Crystal & Symmetry & System & Functional & Formation energy in the 0 charge state with the Fermi level at the valence band maximum [eV] & Formation energy in the -1 charge state with the Fermi level at the valence band maximum [eV] \\
\hline
copper niobium sulfide CuNbS$_3$ & Pnma & P$_{S}$ center, Wyckoff 4c, x = 0.28, y = 0.25, z = 0.4, in the chemical potential limit that most favors the defect & r2SCAN with HSE06 band edges & 2.56 & 2.60 \\